First-principles data

Within transition-state theory on optB88-vdW//r2SCAN+rVV10, the reaction aniline → NHPh* + H* (by N-H scission, opening one of the surface's Si-O bonds) on hydroxylated α-cristobalite SiO<sub>2</sub>(101) (4.9 single silanols/nm²) (lateral cell area 1.63 nm², under 10 Pa of gas) (remark: r2SCAN+rVV10 missed its lab check on sticking probabilities; with estimated vibrations) is found to have a common logarithm of the forward reaction rate coefficient (per second, from the adsorbed state) at 250 °C of -7.4.
The reaction Mo(CO)6 → MoC6O6(NH2)* (in which the surface's Si-N bond parts, with what it took from the surface in brackets) at a full inhibitor layer of HCOOH (bound by HCOOH + NH2* → CHO2* + NH3; 4.3 per nm²), less one molecule per cell, on amorphous Si3N4 with 4.3 NH2 and 4.3 NH per nm² (1.16 nm² cell, gas at 10 Pa) was studied in transition-state theory on optB88-vdW//r2SCAN+rVV10 (remark: not checked against measurements; an unconfirmed saddle; its edge-sharing tetrahedra may be unusually reactive; one patch of a glass that a learned potential made; the slab has a lower form; with estimated vibrations), where its common logarithm of the forward reaction rate coefficient (per second, from the adsorbed state) at 250 °C equals -2.5.
The reaction AlMe3 → AlMe2* + Me* (AlMe3 = trimethylaluminium) at a full inhibitor layer of bis(dimethylamino)dimethylsilane (bound by SiMe2(NMe2)2 + H* → SiC4H12N* + C2H7N; 1.8 per nm²), less one molecule per cell, on OH-terminated amorphous Al<sub>2</sub>O<sub>3</sub> (7.2 OH nm⁻²) (lateral cell area 1.11 nm², under 10 Pa of gas) was studied in transition-state theory on optB88-vdW//r2SCAN+rVV10 (remark: not checked against measurements; one patch of a glass that a learned potential made; the slab has a lower form; with estimated vibrations), where its common logarithm of the forward reaction rate coefficient (per second, from the adsorbed state) at 250 °C equals 8.7.
Within transition-state theory on rev-vdW-DF2//r2SCAN+rVV10, the reaction O-H* + Ru(tmm)(CO)3 → O-Ru(CO)3(tmm·H)* (Ru(tmm)(CO)3 = tricarbonyl(trimethylenemethane)ruthenium) at a full inhibitor layer of aniline (bound by aniline + OH* → C6H6N* + H2O; 4.2 per nm²), less one molecule per cell, on OH-terminated amorphous HfO<sub>2</sub> (6.7 OH nm⁻²) (lateral cell area 1.19 nm², under 10 Pa of gas) (remark: not checked against measurements; one patch of a glass that a learned potential made; with estimated vibrations) is found to have a common logarithm of the forward reaction rate coefficient (per second, from the adsorbed state) at 250 °C of -17.0.
Within transition-state theory on optB88-vdW//r2SCAN+rVV10, the reaction HexSH → SH* + C6H13* (HexSH = hexanethiol) on clean (111) surface of copper (lateral cell area 0.88 nm², under 10 Pa of gas) (remark: r2SCAN+rVV10 missed its lab check on sticking probabilities; crowded by its periodic images; with estimated vibrations) is found to have a common logarithm of the forward reaction rate coefficient (per second, from the adsorbed state) at 250 °C of 3.8.
Within transition-state theory on rev-vdW-DF2//r2SCAN+rVV10, the reaction [C2H3O2]* + Mo(NMe2)4 → NMe2* + [C2H3O2]Mo(NMe2)3* (Mo(NMe2)4 = tetrakis(dimethylamido)molybdenum) at a full inhibitor layer of acetic acid (bound by AcOH → C2H3O2* + ½ H2; 7.4 per nm²), less one molecule per cell, on clean (110) surface of tungsten (lateral cell area 1.48 nm², under 10 Pa of gas) (remark: not checked against measurements; a structure isn't fully relaxed; from a constrained structure, not a true saddle; with estimated vibrations) is found to have a common logarithm of the forward reaction rate coefficient (per second, from the adsorbed state) at 250 °C of -54.7.
Within transition-state theory on optB88-vdW//r2SCAN+rVV10, the reaction HfCl4 → HfCl3* + Cl* at a full inhibitor layer of acetylacetone (enol) (bound by Hacac → C5H7O2* + ½ H2; 2.5 per nm²), less one molecule per cell, on bare Ru(0001) (1.57 nm² cell, gas at 10 Pa) (remark: not checked against measurements; with estimated vibrations) is found to have a common logarithm of the forward reaction rate coefficient (per second, from the adsorbed state) at 250 °C of 11.3, a common logarithm of the rate coefficient for the reverse process (per second) at 250 °C of 5.7 and a log10 of the fraction of impinging molecules that react at 250 °C of 0.0.